Computed values

## Ti(cyclo[CCHCHCHCHCH])(C6H6) adsorbed on Si/Ti-terminated Ti5Si3(0001)
rev-vdW-DF2 results
remark: the program warned about an electronic state
work function change on adsorption (one adsorbate per 1.44 nm²): -0.70 eV
highest harmonic wavenumber of the adsorbate: 3090 cm-1

## HCOOH adsorbed on bare Ti(0001), coverage 0.84 per nm², intact
r2SCAN+rVV10 results
remark: the slab's magnetism is unchecked; the slab's magnetism is probably much exaggerated; at best metastable, as a reacted form is lower in r2SCAN+rVV10
work function change on adsorption: -0.62 eV
magnitude of the adsorbate's Hirshfeld spin moment: 0.16 μB